Computed values

Ta₃Os₂Ir₅Cu₁₀ (space group P4/mmm) by GGA-PBE → magnetic moment 0.00 μ_B/atom
K₂FeO₃ (space group C2/c) by a learned potential, on a structure that the potential relaxed and DFT didn't → volume after relaxation with a machine-learning interatomic potential instead of DFT 15.01 Å^3/atom, ΔEf with both energy and relaxation from an ML potential instead of DFT -1.631 eV per atom, ML-potential decomposition energy (negative if stable, structure relaxed by the potential and not by DFT) 28 meV per atom
Rb₂ZrF₆ (space group I4/m) by PBE0 → computed bandgap 9.52 eV
Mn₄CoGa (space group Pmn2₁) by r²SCAN → magnetic moment 0.00 μ_B/atom